Calculated properties

Within DFT (PBEsol), LuScAl2O6 [P4/mmm, No. 123] is found to have a formation enthalpy of -3.10 eV per atom.